Formula; System; Method; Remark; Classical electron-capture energy barrier from the crossing of the configuration-coordinate curves, initial charge 0 [eV]; Electron capture barrier from Marcus theory (initial charge state 0) [eV]
baddeleyite-type HfO2; hydrogen interstitial complexed with an oxygen vacancy, O site, CN = 3 (Hf), d_avg = 2.08 Å, M = 1 μB (q = 0), 0 μB (q = -1), metastable at q = -1; DD-r2SCAN; "one charge is never the lowest (negative U); one vibration describes it poorly; such barriers missed their lab check, and real ones can be far lower"; 0.02; 0.05